monoclinic Ca2AgAu3Ge2S8 (space group P2, monoclinic)
functional: BLYP
remark: doubtful: it includes the strain energy of another functional's geometry
formation energy referenced to the I222 phases of CaAg2GeS4 and CaAu2GeS4: 3.280 meV atom⁻¹